| formula | symmetry | case | functional | theoretical energy gap [eV] | measured |
|---|---|---|---|---|---|
| trigonal C3 Mo1 Ta1 Ti1 | P3m1, #156 | uniaxial [0001] strain of -1% | M11-L | 0.00 | - |
| tetragonal Cu2 Pd3 W1 | P4/mmm, #123 | - | TASK | 0.00 | - |
| Sc2GaAlN4 | I-4 | +3% uniaxial strain along [110] | DSH | 4.62 | - |
| wurtzstannite Cu2ZnSiSe4 | - | under 1 GPa | hybrid DFT (HSE06) | 1.77 | Cu2ZnSiSe4 (orthorhombic, wurtzite-derived, Pmn21) at ambient pressure: band gap = 2.2 eV |